formula, symmetry, case, theory, remark, result
Ir(EtCp)(cod) adsorbed on Al/Ir-terminated IrAl(110), -, "cod: 1,5-cyclooctadiene", rev-vdW-DF2, -, d_max(C-C) within the adsorbate 1.54 angstrom; longest intra-adsorbate Ir-C bond length 2.33 angstrom
PdSbTe, P213, r2SCAN structure, r2SCAN + Boltzmann transport with a constant relaxation time, this method missed its lab check on Hall coefficients for a constant mean free path; the mean Hall coefficient's sign depends on the scattering that is assumed, weak-field ordinary Hall coefficient at 295 K -2.28 ×10⁻¹⁰ m³/C